Simulation summary

According to DFT (LDA), strontium zinc tin silicide (SrZn₂SnSi) (space group I4mm, #107) has an electronic density of states near the Fermi level (within about 0.2 eV) of 0.241 states/eV per atom.